Calculated properties

Formula  System  Theory  Remark  Energy gained on binding F from an interstitial site 7.0 Å deep in the Si (positive if bound), with E_F at the Si valence-band maximum [eV]  Energy released on capture of an interstitial F atom from 7.0 Å inside the Si with the Fermi level midway between the VBM and CBM of Si [eV]  Binding energy E_B in the n-type limit (E_F at the Si CBM, reference: F interstitial 7.0 Å into the Si, positive means bound) [eV]
a Si dangling bond (backed by three Si) with added F near the interface of SiO2 on Si(001)  0.8 Å into the Si from interface 2  r2SCAN  one site in one model; the site was built around H, so may be tight; a lower structure may be missing; not checked against measurements  2.53  2.91  2.78